Calculations on the complex formed by zirconium substituting for lanthanum and fluorine substituting for oxygen (Zr_La–F_O) in A-La₂O₃ (charge -1, spin 1/2, on the O site with 6 La at a mean 2.73 Å, about C1 symmetry, nucleus: La with 7 O at 2.31 to 2.74 Å, 3.85 Å from the atom with the most spin) with r2SCAN on HSE06 geometries (remark: the cell is far too small for this state; the isotropic part lacks core polarization) yield a ¹³⁹La isotropic hyperfine coupling constant of 22.0 MHz and a lanthanum-139 axial hyperfine parameter b (with A∥ = a + 2b) of -0.40 MHz.